First-principles data

Compound  Space group  Theory  Remark  ΔH$_{mix}$ relative to Ca$_4$NiS$_6$ (R$\bar{3}$c) and Sr$_4$NiS$_6$ (R$\bar{3}$c) [meV per atom]
ordered Sr$_{3.5}$Ca$_{0.5}$NiS$_6$  #155  B1WC  doubtful: it includes the strain energy of another functional's geometry  -11.51